SnSiC$_2$ in R3m, rhombohedral by GW (G₀W₀@PBE) → calculated band-gap energy 1.6 eV
rhombohedral LaFeO$_3$ in R-3c, rhombohedral, FM state by optB86b-vdW → total magnetic moment per atom 0.6 μ_B/atom; vs experimental value: LaFeO3 (orthorhombic perovskite, Pnma): saturation moment per atom 0.0088 μB (single crystal, in a saturating field, weak ferromagnetic moment of canted antiferromagnet, bulk)